Calculated properties

| compound | symmetry | system | method | remark | result |
|---|---|---|---|---|---|
| RuSi | Pm-3m | under a constant hydrostatic pressure of 8 GPa, in shear on (110) along [001], other stresses relaxed, stress and strain counted from the hydrostatic state | r2SCAN | past the first instability in r2SCAN | enthalpy of deformation (14% strain in shear) 77.7 meV per atom; enthalpy of deformation (17.5% strain in shear) 119.9 meV per atom; enthalpy of deformation (21% strain in shear) 167.1 meV per atom; enthalpy of deformation (24.5% strain in shear) 216.6 meV per atom; enthalpy of deformation (28% strain in shear) 266.8 meV per atom; enthalpy of deformation (31.5% strain in shear) 316.9 meV per atom |
| AlAs | F-43m | sheared along [11-2] on (111) with all other stress components relaxed to a constant 2 GPa hydrostatic tension, stress and strain in excess of their hydrostatic values | r2SCAN | - | enthalpy of deformation (21% strain in shear) 94.6 meV per atom; enthalpy of deformation (24.5% strain in shear) 123.9 meV per atom; enthalpy of deformation (28% strain in shear) 155.8 meV per atom; enthalpy of deformation (31.5% strain in shear) 189.8 meV per atom; enthalpy of deformation (35% strain in shear) 225.8 meV per atom; enthalpy of deformation (38.5% strain in shear) 263.1 meV per atom |
| NiAl | Pm-3m | [001] shear on (110) at fixed hydrostatic p = 4 GPa, other σij relaxed, σ and ε taken with respect to the unsheared state at p | r2SCAN | past the first instability in r2SCAN | enthalpy of deformation (21% strain in shear) 187.9 meV per atom; enthalpy of deformation (24.5% strain in shear) 238.7 meV per atom; enthalpy of deformation (28% strain in shear) 289.8 meV per atom; enthalpy of deformation (31.5% strain in shear) 339.5 meV per atom |
| WC | P-6m2 | isostructural with WC, tensile axis [0001], superposed isotropic pressure held at 8 GPa, remaining stresses relaxed, stress and strain with respect to the hydrostatically compressed crystal | r2SCAN | - | strain enthalpy at 1% tensile strain 3.1 meV per atom; strain enthalpy at 2.5% tensile strain 18.7 meV per atom; strain enthalpy at 5% tensile strain 71.3 meV per atom; strain enthalpy at 7.5% tensile strain 152.8 meV per atom; strain enthalpy at 10% tensile strain 258.6 meV per atom; strain enthalpy at 12.5% tensile strain 384.9 meV per atom |
| Al3Sc | Pm-3m | L12 structure, under a constant hydrostatic tension of 2 GPa, in tension along [100], other stresses relaxed, stress and strain counted from the hydrostatic state | r2SCAN | - | strain enthalpy at 1% tensile strain 1.0 meV per atom; strain enthalpy at 2.5% tensile strain 6.0 meV per atom; strain enthalpy at 5% tensile strain 22.7 meV per atom; strain enthalpy at 7.5% tensile strain 48.1 meV per atom; strain enthalpy at 10% tensile strain 80.0 meV per atom |
| TiAl | P4/mmm | L10 structure, [001] tensile test at P = −2 GPa (constant), other stresses relaxed, strain and stress counted from the hydrostatically loaded state | r2SCAN | - | strain enthalpy at 1% tensile strain 0.7 meV per atom; strain enthalpy at 2.5% tensile strain 4.1 meV per atom |